DFT results

| Formula | Symmetry | System | Functional | Density of states within about 0.4 eV of the Fermi level [states/eV per atom] |
|---|---|---|---|---|
| In$_{8}$As$_{3}$Sb$_{5}$ | P-1, no. 2 | tellurium substituting for antimony (site 3 of 3), 20% Te-doped | LDA | 0.502 |